{"formula": "monoclinic ZrTiGe2Si2", "sg": "C2", "case": "(100) surface, d_slab = 8.7 Å", "xc": "GGA-PBEsol", "E_surf [J m-2]": 1.66}
{"formula": "tetragonal TaNbC2", "sg": "P4/mmm", "case": "(110) surface, d_slab = 4.4 Å", "xc": "r2SCAN meta-GGA", "remark": "doubtful: it includes the strain energy of another functional's geometry", "E_surf [J m-2]": 1.68}
{"formula": "tetragonal hafnium titanate (HfTiO4)", "sg": "I41md", "case": "(110) surface, d_slab = 7.1 Å", "xc": "GGA-PBE", "remark": "doubtful: it includes the strain energy of another functional's geometry", "E_surf [J m-2]": 0.93}
{"formula": "orthorhombic Co2NiCu2", "sg": "Immm", "case": "(001) surface, d_slab = 6.2 Å", "xc": "r2SCAN meta-GGA", "remark": "doubtful: it includes the strain energy of another functional's geometry", "E_surf [J m-2]": 2.76}
{"formula": "B19 TiPd", "sg": "Pmma", "case": "(001) surface, d_slab = 9.8 Å", "xc": "GGA-PBE", "E_surf [J m-2]": 1.71}
{"formula": "pyrite-type magnesium ditelluride", "case": "(111) surface, d_slab = 12.3 Å", "xc": "LAK", "remark": "doubtful: it includes the strain energy of another functional's geometry", "E_surf [J m-2]": 0.72}
{"formula": "orthorhombic ScTaB2", "sg": "Pmn21", "case": "(100) surface, d_slab = 4.7 Å", "xc": "GGA-PBEsol", "E_surf [J m-2]": 2.88}
{"formula": "trigonal PtCrSb2", "sg": "P-3m1", "case": "(10-10) surface, d_slab = 14.3 Å", "xc": "GGA-PBE", "remark": "doubtful: it includes the strain energy of another functional's geometry", "E_surf [J m-2]": 0.64}
{"formula": "orthorhombic TaW2", "sg": "Fmmm", "case": "(001) surface, d_slab = 20.3 Å", "xc": "GGA-PBE", "E_surf [J m-2]": 3.25}
{"formula": "copper (Cu)", "case": "(001) surface, d_slab = 9.1 Å", "xc": "PBEsol+D3(BJ)", "remark": "doubtful: it includes the strain energy of another functional's geometry", "E_surf [J m-2]": 2.92, "experimental value": "Cu (Fm-3m): mean surface energy = 1.78 J/m²"}
{"formula": "monoclinic W3Mo4", "sg": "C2/m", "case": "(110) surface, d_slab = 12.9 Å", "xc": "r2SCAN meta-GGA", "remark": "doubtful: it includes the strain energy of another functional's geometry", "E_surf [J m-2]": 3.37}
{"formula": "C49 zirconium disilicide", "case": "(001) surface, d_slab = 9.1 Å", "xc": "PET-OMat-S (machine-learned potential)", "E_surf [J m-2]": 1.53}
{"formula": "tetragonal RuFe2Ni", "sg": "P4/mmm", "case": "(110) surface, d_slab = 4.2 Å", "xc": "GGA-PBEsol", "remark": "doubtful: it includes the strain energy of another functional's geometry", "E_surf [J m-2]": 2.65}
{"formula": "monoclinic Bi3Sb", "sg": "Cm", "case": "(010) surface, d_slab = 9.1 Å", "xc": "GGA-PBEsol", "remark": "doubtful: it includes the strain energy of another functional's geometry", "E_surf [J m-2]": 0.40}
{"formula": "orthorhombic Ni2GeSi", "sg": "Pmc21", "case": "(010) surface, d_slab = 17.2 Å", "xc": "GGA-PBE", "E_surf [J m-2]": 1.90}
{"formula": "CuAlO2", "sg": "Pna21", "case": "(100) surface, 7.8 Å film", "xc": "MACE-MPA-0 (machine-learned potential)", "E_surf [J m-2]": 0.81}